First-principles data

Q: What does PET-OMat-S (machine-learned potential) give for MgCuP (space group P63/mmc)?
A: The volume is 15.6 Å3/atom.

Q: What does r2SCAN+D3(BJ) give for 2H-SnS2 (space group No. 164) (+1.6% (0001) biaxial strain)?
A: The calculated E_g^dir is 1.983 eV.
As measured, unstrained SnS2 (CdI2 type (C6), P-3m1) has a smallest direct gap of 2.88 eV (direct transition, optical absorption).